First-principles data

According to mBEEF, Ba incorporated on the K sublattice (next to 4 F and 2 H) in K₂HF (P4/mmm, tetragonal) (1 in 16) (remark: doubtful) has a total spin magnetic moment of the cell of 0.999 Bohr magnetons.

According to WC, Ti incorporated on the Hf sublattice in tetragonal strontium hafnium oxide (I4/mcm, tetragonal) (1 in 6) (remark: doubtful: it includes the strain energy of another functional's geometry) has a substitutional energy of 1.08 eV.

According to r2SCAN, Al incorporated on the Zn sublattice (site 2 of 2) in ordered Cd₀.₅Zn₀.₅O (P2, monoclinic) (1 in 6) has an a-axis lattice constant of 4.959 Å, a cell length b of 4.828 Å, a unit-cell parameter c of 7.355 Å, a mean dopant-site bond length (CN = 4) of 1.789 Å and a relative change in volume per atom of -1.039 %.

At the r²SCAN+rVV10 level, Cu substituting for Ni in NiTa2O6 (P42/mnm) (1 in 4) shows a total spin magnetic moment of the cell of 7 Bohr magnetons and a maximum local spin moment of 1.687 Bohr magnetons.

According to r²SCAN+D3(BJ), a sheet of copper aluminium ditelluride (Pm, monoclinic) (1 layer) has a cleaving energy of 0.32 J/m^2.

According to PBEsol, a neutral Co-on-Ti antisite defect (site 2 of 2) in ordered TiIrCoGa₀.₅Al₀.₅ (P4̄m2, tetragonal) (32-atom cell) has a mean radial displacement of the defect's first coordination shell (positive outward) of -0.028 Å and a largest displacement magnitude among host-lattice atoms of 0.036 Å.

At the LDA level, ZrTa₂C₃(001) surface (I4/mmm, tetragonal) (20.3 Å film) (remark: doubtful: it includes the strain energy of another functional's geometry) shows a surface formation energy of 2.06 J/m^2.

According to HISS, the (100) surface of NbNiSi2 (P4/nmm) (3.5 Å film) has a maximum local spin moment of 0.166 Bohr magnetons.

According to HSE06, Bi incorporated on the Sn sublattice (site 1 of 3) in Sn₅HgSe₆ (C2/m, monoclinic) (1 in 15) has an average DOS within approximately ±0.4 eV of the Fermi level of 0.153 states/eV per atom.

According to r2SCAN, Pd₈GaTe₂(001) surface (P1̄, triclinic) (12.7 Å film) has an average DOS within approximately ±0.2 eV of the Fermi level of 0.430 states/eV per atom.

At the HSE06 level, As substituting for Bi (site 3 of 3) in BiTeO4 (P1) (1 in 8) shows a calculated max. energy gap near EF of 3.646 eV and a calculated HOMO-LUMO gap of 3.646 eV.

At the HISS level, P substituting for As (next to 2 Hf and 4 La) in La4HfAs5 (I4) (1 in 15) shows an average DOS within approximately ±0.4 eV of the Fermi level of 0.197 states/eV per atom.

At the HSE06 level, Ru₃Co₂Ni (P3m1, trigonal) shows a calculated Eg of 0.00 eV.

According to mBEEF, Ni incorporated on the Zn sublattice in PtAu₂Zn (P4mm, tetragonal) (1 in 8) has an average DOS within approximately ±0.4 eV of the Fermi level of 0.351 states/eV per atom.

At the mBEEF level, a neutral Ga-on-P antisite defect in ordered In₀.₅Ga₀.₅P₀.₂₅As₀.₇₅ (P3m1, trigonal) (32-atom cell, from the pure elements) (remark: doubtful: it includes the strain energy of another functional's geometry) shows a formation enthalpy of 1.88 eV.

According to EAM (force field), Pt₃AgCu₈(001) surface (C2/m, monoclinic) (6.4 Å film) (remark: doubtful: the cells may differ in a second way, such as a distortion that only some of them made, so their differences needn't come from the stated change) has a surface formation energy of 2.03 J/m^2.

At the r2SCAN level, Pb substituting for Sn in Sc2Pt3Sn (P-3m1) (1 in 6) shows an a-axis lattice constant of 4.636 Å, a unit-cell parameter c of 11.57 Å, a mean dopant-site bond length (CN = 14) of 3.137 Å and a relative change in volume per atom of 0.777 %.

At the r2SCAN level, a sheet of Pt3Sn2SeS9 (Cm) (2 layers) (remark: doubtful) shows an ionization potential of 6.13 eV.

According to LDA, the neutral Ta vacancy in Ag₃TaSe₂Te₂ (Cmm2, orthorhombic) (32-atom cell) (remark: doubtful: the moment doesn't fit the electron count, so bands are partly filled on this k-mesh) has a total spin magnetic moment of the cell of 1.44 Bohr magnetons and a maximum local spin moment of 0.181 Bohr magnetons.

At the HSE06 level, the (110) surface of Hf2MnRh (P4/mmm) (11.2 Å film) (remark: doubtful) shows a vacuum work function of 4.09 eV.

According to OFR2, a neutral Sr-on-Mg antisite in Sr6Mg2N (Fm-3m) (36-atom cell, from the pure elements) (remark: doubtful: it includes the strain energy of another functional's geometry) has a formation enthalpy of 0.65 eV.

At the HSE06 level, IrPTe(001) surface (P2₁/c, monoclinic) (6.0 Å film) shows a vacuum work function of 4.83 eV.

According to PBEsol, simple cubic polonium(311) surface (6.0 Å film) has an average DOS within approximately ±0.2 eV of the Fermi level of 0.301 states/eV per atom.

At the LDA level, Ga₃NP₂ (Imm2, orthorhombic) shows a calculated Eg of 0.15 eV.